{"compound": "titanium molybdenum selenide (TiMoSe4)", "space_group": "P-6m2", "system": "-0.75% [0001] uniaxial strain", "method": "PBE+D3(BJ)", "remark": "doubtful", "DOS within ~0.2 eV of EF [states/eV per atom]": 0.232}